Simulation summary

Calculations on orthorhombic Cu2HgTiSe2Te2 (Fmm2) with PBEsol yield a Debye temperature derived from elastic moduli of 145.1 K.

With PBEsol, we obtain for orthorhombic ZrNbW2N4 (Pmm2) (remark: without LO-TO splitting) a highest phonon wavenumber at q = 0 (without LO–TO splitting) of 652 1/cm.

Calculations on tetragonal Pt4NbV3 (I4/mmm) with PBEsol yield a lowest optical-branch frequency at the BZ center (negative for an imaginary mode) of 71.76 1/cm.

With HISS, we obtain for rhombohedral CdGaAsS (R3m) a mean atomic volume of 23.6 A^3/atom.

With r²SCAN, we obtain for tetragonal AgAlSiSe4 (I-4) a lowest optical-branch frequency at the BZ center (negative for an imaginary mode) of 50.52 1/cm, an average electronic part of the relative permittivity of 6.219 and a mean long-wavelength refractive index of 2.494.

Calculations on hexagonal VO2 (P6_3mc) with BEEF-vdW yield a formation energy of -2.21 eV/atom. Measurements on V2O4 (P21/c) find a formation enthalpy of -342 kcal/mol (298 K).

Calculations on rhombohedral CuInAl3GaO8 (R3m) (-1% biaxial strain in the (0001) plane) with HSE06 yield a calculated bandgap energy of 1.56 eV.

Calculations on SrC6 (R-3m) with HSEsol yield a lowest optical-branch frequency at the BZ center (negative for an imaginary mode) of 87.06 1/cm.

With HISS, we obtain for monoclinic CsKIn2O2 (Cm) (+2.4% shear strain between [001] and [010]) a calculated direct gap Eg,dir of 2.092 eV, a total energy per atom referenced to zero strain of 0.793 meV per atom and a shearing stress of 0.405 GPa.

Calculations on hexagonal Ni3N (P-6m2) with r²SCAN yield a DOS near EF (about ±0.2 eV) of 0.617 states/eV per atom, an average Fermi velocity of 2.846 10⁵ m/s, a spin polarization around the Fermi energy of -46.94 %, a modulus of rigidity (Hill average) of 85.86 GPa, a Young's modulus E in the Hill approximation of 226.6 GPa and a single-crystal elastic constant C11 of 346.8 GPa.

With SCAN0, we obtain for rhombohedral Sr2BiI (R-3m) a calculated direct gap Eg,dir of 2.383 eV.

Calculations on LaY3O4F4 (I4mm) with SCAN+rVV10 yield a hole effective mass (harmonic mean over directions) of 2.385 m₀.

Calculations on orthorhombic Ca2PtZn (Amm2) with HSE06 yield a lowest optical-branch frequency at the BZ center (negative for an imaginary mode) of 84.61 1/cm.

With PBEsol, we obtain for rhombohedral Y2Sc2AlN5 (R3m) a formation energy of -1.71 eV/atom.

With PET-MAD-S 1.6 (machine-learned potential), we obtain for Ti3SnN2 (P63/mmc) an incompressibility of 162 GPa.

With HSE06+BSE, we obtain for trigonal CsK2Cl3 (P-3m1) a n(589 nm) with excitonic effects of 1.721.

Calculations on orthorhombic TaNiB (Cmcm) with PET-OMat-S (machine-learned potential) yield a mean atomic volume of 11.2 A^3/atom.

With PBEsol, we obtain for tetragonal AgScZr2 (P4mm) a formation energy of -0.12 eV/atom.

Calculations on trigonal Mo5W4 (P-3m1) with PET-MAD-S 1.6 (machine-learned potential) yield a single-crystal elastic constant C44 of 98.74 GPa, a ν_VRH of 0.297, a longitudinal acoustic velocity (polycrystalline average) of 4.931 km/s, a polycrystalline transverse sound velocity of 2.649 km/s and a Debye temperature derived from elastic moduli of 350.2 K.

Calculations on tetragonal AlBP2 (P-4m2) (+0.5% biaxial strain in the (001) plane) with PBEsol yield a mean atomic volume of 15.8 A^3/atom.

Calculations on monoclinic ordered In0.25Al0.75Sb (Cm) with PBEsol (remark: without LO-TO splitting) yield a highest phonon wavenumber at q = 0 (without LO–TO splitting) of 313 1/cm.

With LDA, we obtain for orthorhombic Mo2MnVPt4 (Cmmm) a DOS near EF (about ±0.2 eV) of 0.893 states/eV per atom, a spin polarization around the Fermi energy of 9.97 % and a largest on-site spin moment of 2.695 μB.

With HSE03, we obtain for monoclinic Ga3In2P4Sb (Cm) a me* of 0.09 m₀.

Calculations on rhombohedral In3GaAl3As7 (R3m) with PET-MAD-S 1.6 (machine-learned potential) yield a mean atomic volume of 25.2 A^3/atom.

With MS2, we obtain for CdSb2 (I4122) (+0.75% biaxial strain in the (110) plane) a DOS near EF (about ±0.2 eV) of 0.086 states/eV per atom.

Calculations on orthorhombic RhAsSe (Pca2_1) with r²SCAN (remark: doubtful) yield a hole effective mass (harmonic mean over directions) of 0.395 m₀.

With r2SCAN+D4+SOC, we obtain for K2NiF4-type Rb2ZnF4 (I4/mmm) a calculated bandgap energy of 5.17 eV.

With PET-MAD-S 1.6 (machine-learned potential), we obtain for YZrP2 (R-3m) a lowest optical-branch frequency at the BZ center (negative for an imaginary mode) of 125.2 1/cm.

Calculations on Pt2Mo-type MoNi2 (-1.5% biaxial strain in the (001) plane) with r²SCAN (remark: without LO-TO splitting) yield a highest phonon wavenumber at q = 0 (without LO–TO splitting) of 272 1/cm.

Calculations on rhombohedral Ga2AlBAs4 (R3m) with PET-MAD-S 1.6 (machine-learned potential) yield a modulus of rigidity (Hill average) of 50.11 GPa, a Young's modulus E in the Hill approximation of 123.4 GPa, a single-crystal elastic constant C11 of 142.6 GPa, a single-crystal elastic constant C12 of 43.53 GPa, a single-crystal elastic constant C13 of 34.23 GPa and a single-crystal elastic constant C33 of 180.6 GPa.

Calculations on purple plague (AuAl2) with LAK (remark: doubtful: it includes the strain energy of another functional's geometry) yield a formation energy of -0.37 eV/atom. In experiments on it, the formation enthalpy is -30.2 kcal/mol (298 K).

With r2SCAN+SOC, we obtain for monoclinic Ag4AuSn (C2) a mean atomic volume of 18.2 A^3/atom.